Calculations on the magnesium–yttrium complex (Mg_Al–Y_Al) in alpha-Al2O3 (R-3c) (charge +1, spin 1, about C1 symmetry, nucleus: O with 2 Al at 1.91 to 1.93 Å, 1 Mg at 2.00 Å, 1 Y at 2.12 Å and 1 O at 2.16 Å, 2.62 Å from the atom with the most spin) with hybrid DFT (HSE06) yield an isotropic ¹⁷O hyperfine coupling a of -37.0 MHz, an axial ¹⁷O hyperfine coupling b (A∥ = a + 2b) of -25.8 MHz, a quadrupole coupling eQVzz/h of ¹⁷O of -4.93 MHz, a field-gradient asymmetry η of 0.72, a net spin on the atom (in its Voronoi cell) of 0.316 electrons and a net s spin on the atom (in its PAW sphere) of 0.011 electrons.
With DD-PBE0 on HSE06 geometries, we obtain for the phosphorus–yttrium complex (P_Si–Y_Hf) in HfSiO4 (I4_1/amd) (charge -1, spin 1/2, about C1 symmetry, nucleus: O with 1 P at 1.61 Å and 2 Hf at 2.19 to 2.30 Å, 1.61 Å from the atom with the most spin) (remark: this charge is never the stable one) an isotropic ¹⁷O hyperfine coupling a of -29.3 MHz, an axial ¹⁷O hyperfine coupling b (A∥ = a + 2b) of -5.67 MHz, a quadrupole coupling eQVzz/h of ¹⁷O of -5.84 MHz and a net spin on the atom (in its Voronoi cell) of 0.037 electrons.
With PBEsol on HSE06 geometries, we obtain for the tungsten–yttrium complex (W_Hf–Y_Zr) in HfZrO4 (Pc) (polar orthorhombic phase, Hf and Zr in alternate (001) planes, charge -1, spin 1, about C1 symmetry, nucleus: O with 1 W at 2.10 Å, 2 Zr at 2.15 to 2.30 Å and 1 Hf at 2.22 Å, 2.1 Å from the atom with the most spin) an isotropic ¹⁷O hyperfine coupling a of 1.76 MHz, an axial ¹⁷O hyperfine coupling b (A∥ = a + 2b) of 1.73 MHz and a net spin on the atom (in its Voronoi cell) of 0.063 electrons.
With r2SCAN on HSE06 geometries, we obtain for the magnesium–nitrogen complex (Mg_Zr–N_O) in monoclinic ZrO2 (P2_1/c) (charge 0, spin 1/2, on the O site with 3 Zr at a mean 2.09 Å, about C1 symmetry, nucleus: O with 3 Zr at 2.15 to 2.22 Å and 1 Mg at 2.28 Å, 2.68 Å from the atom with the most spin) (remark: in a test radical the isotropic part was over 25% off the all-electron value) an isotropic ¹⁷O hyperfine coupling a of -8.20 MHz and an axial ¹⁷O hyperfine coupling b (A∥ = a + 2b) of -3.73 MHz.